DFT results

compound; system; theory; Voronoi atomic spin population ρ [electrons]
monoclinic HfO₂; Nb-F pair (Nb_Hf–Fᵢ), charge -2, spin 1, about C1 symmetry, nucleus: O with 2 Hf at 2.00 to 2.01 Å and 1 Nb at 2.09 Å, 2.09 Å from the atom with the most spin; r2SCAN on HSE06 geometries; 0.066